Q: What does HSE06+D3(BJ) give for an S vacancy near the interface of amorphous HfO2 on monolayer WS2 (1.5 Å into the monolayer WS2 from interface 1, at a site bonded to 3 W) (remark: one site in one model; one charge is only metastable; this method missed its lab check)?
A: The transition level above valence band of monolayer WS2 (-1/-2) is 2.16 eV, the transition level below conduction band of monolayer WS2 (-1/-2) is -0.09 eV, the transition level above valence band of amorphous HfO2 (-1/-2) is 3.41 eV and the transition level below conduction band of amorphous HfO2 (-1/-2) is 2.14 eV.